Calculated properties

According to DD-PBE0 on HSE06 geometries, a vacancy of C in 4H-SiC in P63mc (4H polytype, charge +1, spin 1/2, on the quasi-cubic site of C, about Cs symmetry, nucleus: Si with 3 C at 1.86 to 1.91 Å, 3.04 Å from the atom with the most spin) (remark: the isotropic part lacks core polarization) has an isotropic HFCC of ²⁹Si of -94.4 MHz and a ²⁹Si dipolar hyperfine coupling T (A∥ = a$_{iso}$ + 2T) of -13.3 MHz.

At the r2SCAN on HSE06 geometries level, interstitial vanadium (V, which isn't a vacancy) in diamond cubic Si in Fd-3m (charge 0, spin 5/2, about Td symmetry, nucleus: Si with 4 Si at 2.36 Å, 6.09 Å from the atom with the most spin, mean of 24 alike) (remark: the ground state is unsure; the isotropic part lacks core polarization) shows an isotropic HFCC of ²⁹Si of -2.54 MHz and a ²⁹Si dipolar hyperfine coupling T (A∥ = a$_{iso}$ + 2T) of -0.16 MHz.

At the DD-PBE0 on HSE06 geometries level, Al replacing Si (Al$_{Si}$) in alpha-quartz SiO$_{2}$ in P3$_{2}$21 (charge 0, spin 1/2, about C1 symmetry, nucleus: Si with 4 O at 1.60 to 1.62 Å, 3.56 Å from the atom with the most spin) (remark: HSE06, which gave the structure, may spread the hole too far; the isotropic part lacks core polarization) shows an isotropic HFCC of ²⁹Si of 2.29 MHz and a ²⁹Si dipolar hyperfine coupling T (A∥ = a$_{iso}$ + 2T) of -0.37 MHz.

At the DD-PBE0 on HSE06 geometries level, the Si-O pair (Si$_{N}$–O$_{i}$) in β-Si$_{3}$N$_{4}$ (charge 0, spin 1/2, on the N site with 3 Si at a mean 1.74 Å, about C1 symmetry, nucleus: Si with 3 N at 1.75 to 1.78 Å and 1 Si at 2.27 Å, 2.27 Å from the atom with the most spin) (remark: this charge is never the stable one; the isotropic part lacks core polarization) shows an isotropic HFCC of ²⁹Si of 32.7 MHz and a ²⁹Si dipolar hyperfine coupling T (A∥ = a$_{iso}$ + 2T) of 2.75 MHz.